DFT results

Crystal	Space group	System	Method	Mean distance from the doped site to its 14 nearest neighbours [Å]	Change in volume per atom [%]
K2H4PN	Pm	Ca substituting for K (14-fold site), 1 in 8	DFT (PBE)	3.090	-3.842